Simulation summary

| compound | space group | case | method | remark | result |
|---|---|---|---|---|---|
| La2Ti2SiO9 | C2/m | Sn substituting for Ti (site 1 of 2), 1 in 4 | r²SCAN | - | a 17.05 angstrom; b 5.839 angstrom; c-axis lattice parameter 7.676 angstrom; doped-site bond distance d_avg, averaged over the 6 nearest neighbours 2.036 angstrom; ΔV/V (per-atom volumes) 1.866 % |
| Ga6P5As(10-10) surface | P31m | film 17.4 angstroms in thickness | PBEsol+D3(BJ) | - | electron affinity (EA) 3.94 eV |
| AgNiS2 | P63/mmc | (11-20) surface, 5.0 Å film | PBEsol+DMFT | - | computed energy band gap 0.00 eV |
| MgBe2N2 | P-3m1 | (10-11) surface, 6.8 Å film | HSE06 | - | mean NN distance 1.805 angstrom; geometric slab thickness excluding atomic radii 5.413 angstrom; shortest interatomic distance d_min 1.679 angstrom |
| HgZn4S3Te2(11-20) surface | R3m | film 6.1 angstroms in thickness | HSE06 | - | E_vac − E_VBM 6.15 eV |
| YSc2RhAl3Si2 | Amm2 | neutral Si vacancy, supercell of 36 atoms | HSE06 | - | DOS within ~0.4 eV of E_F 0.288 states/eV per atom |
| Fe3Ge | Fm-3m | substitutional Co on the Ge site, 1 in every 8 substituted | OFR2 | - | DOS within ~0.4 eV of E_F 0.845 states/eV per atom; spin polarization near E_F -34.84 %; net μ_spin per cell 54.05 Bohr magnetons; largest on-site spin moment 2.561 Bohr magnetons |
| CdAs4 | P2_1/c | - | r²SCAN+SOC | - | DOS within ~0.4 eV of E_F 0.065 states/eV per atom |
| ZrTiMo2C4 | C2/m | (010) surface, 6.2 Å film | v2-sregTM | - | work function φ 3.86 eV |
| ZnPS3 | R-3 | - | HSE06+D3 | - | volume per atom 20.1 Å^3/atom |
| ScPd14Zn | P4/mmm | neutral Pd vacancy (site 3 of 5), 32-atom supercell, referenced to the pure elements | r²SCAN+SOC | doubtful: it includes the strain energy of another functional's geometry | defect formation enthalpy ΔH_f 1.46 eV |
| tetragonal lead titanate | P4mm | substitutional Ir on the Pb site, 1 in every 8 substituted | r²SCAN | doubtful | c-axis lattice parameter 4.411 angstrom; ΔV/V (per-atom volumes) -0.287 % |